Calculated properties

When R3m InGaZnO4 with B substituted for 6.25% of the Zn atoms (7.7×10²⁰ cm⁻³) (crystal with Ga and Zn in separate layers, periodic array of neutral dopants, at the undoped r2SCAN lattice, site symmetry m, no spin-orbit coupling) is calculated with DFT (r2SCAN) (remark: the same calculation in HSE06 missed its lab check; another form is close in energy, and other methods may prefer it), the calculated change in the band gap on doping (between the host-like band edges) is -0.016 eV.